At the HSE06 level, TlReO4 (Pnma, orthorhombic) shows a computed bandgap energy of 4.3 eV.

At the phonons alone in PBEsol, with the spins held in order, at 300 K level, MgCu2-type YFe2 shows an electron-phonon resistivity ρe-ph at T = 300 K of 26.31 uOhm cm and an electron MFP for e-ph scattering ℓe-ph(300 K) of 4.6 nm.

At the r2SCAN+rVV10 with independent particles and HSE06's gap, where absorption reaches 1 per μm level, SiICl (C2/m, monoclinic) (remark: by direct transitions alone, 0.11 eV above the indirect gap) shows an absorption onset (α = 1 μm⁻¹) of 2.15 eV.

According to r²SCAN, L12 MnZn3 (Pm-3m, cubic) has a crystal density of 7.54 g cm⁻³, an energy above the lowest-energy combination of other phases of -24 meV/atom, a cohesive energy of 2.01 eV atom⁻¹ and a density of states at the Fermi energy of 0.37 per eV per atom.

At the r2SCAN with spin-orbit coupling level, AgSnSbSe3 (Pmn2_1, orthorhombic) shows a VBM spin splitting (r2SCAN) of 0.000 meV, a Rashba spin-orbit coupling strength at the top of the valence band in r2SCAN of 0.05 eV Å, a r2SCAN spin splitting at the conduction band minimum of 91 meV, a CBM Rashba splitting parameter calculated with r²SCAN of 0.38 eV Å and a single-axis share of the spin texture at the conduction band minimum in r²SCAN of 71 %.

At the r²SCAN level, Pt5ZnAs (P4/mmm, tetragonal) shows a flat-surface solar absorptance of 35 %, a plasmonic quality factor −ε1/ε2 at 633 nm of 0.24, a reflectivity R(λ = 633 nm) of 68 % and a visible light transmittance of a film 10 nm thick of 13 %.

According to HSE06, ThCoBi (F-43m, cubic) has a computed minimum direct band gap of 1.74 eV.

According to HSE06, NaSi5BO12 (P21) has a computed minimum direct band gap of 7.33 eV.

According to r2SCAN+rVV10, TlHf2Se6 (Immm, orthorhombic) has a volume of 25 Å3/atom.

At the PBEsol, for the best-conducting or the mean polarisation level, LiCaAl (Pnma) (wavelength: 350, thickness: 10) (remark: above a zero of ε1 at 0.45 eV that is too damped to count) shows an energy ħω_pl of the lowest plasma resonance (highest-conductivity or mean polarisation) of 10.82 eV.

At the r²SCAN level, LiCaSb (Pnma, orthorhombic) shows a me* of 0.47 m₀.

According to r2SCAN+rVV10, TiTe (P6_3/mmc, hexagonal) has a flat-surface solar absorptance of 58 %, a plasmonic quality factor −ε1/ε2 at 532 nm of 0.00, a reflectivity R(λ = 532 nm) of 33 % and a visible light transmittance of a film 10 nm thick of 45 %.

At the r²SCAN level, BaSrCu2 (P63mc) shows a crystal density of 4.38 g cm⁻³, an energy above the lowest-energy combination of other phases of 4 meV/atom, a cohesive energy of 2.96 eV atom⁻¹ and a density of states at the Fermi energy of 0.43 per eV per atom.

According to r2SCAN, for the best-conducting or the mean polarisation, CaAlGe (P-6m2, hexagonal) has an interband onset energy (interband ε₂ = 1, best-conducting or average polarisation) of 0.94 eV and an energy ħω_pl of the lowest plasma resonance (highest-conductivity or mean polarisation) of 0.96 eV.

At the r2SCAN+rVV10 level, LiTl2YCl6 (R-3, rhombohedral) shows an enthalpy of formation of -2.0 eV atom⁻¹.

According to r2SCAN with independent particles and HSE06's gap, Ca3Sn12(BO3)10 (P-1) has an electronic contribution to the relative permittivity at the independent-particle level of 3.66, an Abbe number of 17.4, a spread of the absorption onset energy E_onset between polarisations of 0.06 eV and an optical absorption coefficient α at 589 nm of 0.00 per μm.